At the r²SCAN level, V5Cu in Cmmm (remark: without LO-TO splitting) shows a highest optical phonon frequency at Γ of 279 cm-1.
According to GGA-PBEsol, SrGaAlTe4 in P4/nbm (remark: without LO-TO splitting) has a highest optical phonon frequency at Γ of 323 cm-1.
At the r²SCAN level, PbTiF6 in Fm-3m (uniaxial ε_[001] = +3%, ε_⊥ = 0) (remark: without LO-TO splitting) shows a highest optical phonon frequency at Γ of 619 cm-1.
According to PET-MAD-S 1.6+D3(BJ) (machine-learned potential), Rb2HfCl4Br2 in I4/mmm (remark: without LO-TO splitting) has a highest optical phonon frequency at Γ of 323 cm-1.
According to EAM (force field), Ni4Au in C2/m (remark: without LO-TO splitting) has a highest optical phonon frequency at Γ of 288 cm-1.
According to r²SCAN, MgZn4S3Te2 in Imm2 (uniaxial ε_[100] = +2%, ε_⊥ = 0) (remark: without LO-TO splitting) has a highest optical phonon frequency at Γ of 348 cm-1.
According to r²SCAN, MgHfIrAl in F-43m (remark: without LO-TO splitting) has a highest optical phonon frequency at Γ of 343 cm-1.
At the GGA-PBEsol level, Ag2ZrF6 in P-31m (remark: without LO-TO splitting) shows a highest optical phonon frequency at Γ of 574 cm-1.
According to GGA-PBEsol, Ti6HfV2In3 in Cmmm (remark: without LO-TO splitting) has a highest optical phonon frequency at Γ of 260 cm-1.
According to PET-MAD-S 1.6 (machine-learned potential), CdZn5S4Se2 in P3m1 (shear strain of +2.25% between the [11-20] and [1-100] directions) (remark: without LO-TO splitting) has a highest optical phonon frequency at Γ of 334 cm-1.
According to PET-OMat-S (machine-learned potential), WVTiC3 in P-6 (remark: without LO-TO splitting) has a highest optical phonon frequency at Γ of 659 cm-1.
At the MACE-MPA-0 (machine-learned potential) level, Y2ZnNiB2N2 in P-4m2 (remark: without LO-TO splitting) shows a highest optical phonon frequency at Γ of 996 cm-1.
According to r²SCAN, Ba4SiGeO8 in Pmn2_1 (remark: without LO-TO splitting) has a highest optical phonon frequency at Γ of 911 cm-1.
At the r²SCAN level, PtCo2Pd in P4mm (remark: doubtful: it relaxed to a cell whose proportions differ from the given one's by over 8%; without LO-TO splitting) shows a highest optical phonon frequency at Γ of 267 cm-1.
According to HSE, Ag6AsPS8 in Pm (uniaxial strain ε = -1.6% along [100]) (remark: without LO-TO splitting) has a highest optical phonon frequency at Γ of 534 cm-1.
At the GGA-PBEsol level, PbSi3 in Fmm2 (remark: without LO-TO splitting) shows a highest optical phonon frequency at Γ of 460 cm-1.
At the GGA-PBEsol level, RbTlTeSe4 in Cm (remark: without LO-TO splitting) shows a highest optical phonon frequency at Γ of 236 cm-1.
According to PET-MAD-S 1.6 (machine-learned potential), TiTaMnNi in F-43m (-1% biaxial strain in the (001) plane) (remark: without LO-TO splitting) has a highest optical phonon frequency at Γ of 256 cm-1.
According to r²SCAN, Cu2In in Cmcm (+1.5% biaxial strain in the (001) plane, other dimensions held) (remark: without LO-TO splitting) has a highest optical phonon frequency at Γ of 210 cm-1.
According to PET-OMAD-S (machine-learned potential), orthorhombic NiGe in Pnma (-1% uniaxial strain along [001]) (remark: without LO-TO splitting) has a highest optical phonon frequency at Γ of 279 cm-1.
At the GGA-PBEsol level, cubic BaFeO3 (remark: without LO-TO splitting) shows a highest optical phonon frequency at Γ of 444 cm-1.
At the HSE level, sodium metaborate in Cmc2_1 (uniaxial strain ε = +3% along [010]) (remark: without LO-TO splitting) shows a highest optical phonon frequency at Γ of 1476 cm-1.
At the HSE level, CaCoSn in P4/nmm (remark: without LO-TO splitting) shows a highest optical phonon frequency at Γ of 200 cm-1.
According to GGA-PBEsol, SrAgIn2Ge in I4mm (remark: without LO-TO splitting) has a highest optical phonon frequency at Γ of 205 cm-1.